First-principles data

DFT (r2SCAN) predicts that cubic In$_2$O$_3$ (Ia-3) doped with 1.9×10²¹ cm⁻³ Si (6.25% of the In sites) (ordered array of neutral impurities, 6 nearest-neighbor O, pure host's r2SCAN lattice, local symmetry -3, spin-orbit coupling neglected) (remark: not checked against measurements; another form is close in energy, and other methods may prefer it) has a shift on doping of the fourth-lowest level into which the valence band edge splits of 0.113 eV and a spectral weight of the fourth-lowest level into which the valence band edge splits of 20 %.